Computed values

| crystal | space group | system | method | remark | result |
|---|---|---|---|---|---|
| nickel disilicide (NiSi2) | Fm-3m, No. 225 | vacancy-mediated Pd diffusion, substitutional on the Si site, paired with a Si vacancy, chemical potentials limited by the elemental phases or spontaneous vacancy formation, competing compounds neglected | optB86b-vdW on r²SCAN geometries | the same calculation in r2SCAN missed its lab check; a lower, disordered structure isn't counted; may not be converged with the cell's size; diffusion in real samples may be far faster | Q with thermal equilibrium vacancies (Ni-rich limit) 1.89 eV; Q with thermal equilibrium vacancies (Si-rich limit) 2.38 eV |
| Al1 C1 Ta2 | P63/mmc, No. 194 | vacancy-mediated Ge diffusion, substituting for Al, as a complex with a vacant Al site | optB86b-vdW on r²SCAN geometries | not checked against measurements | solute–vacancy binding enthalpy at 0 K (positive when the pair is bound) 0.22 eV |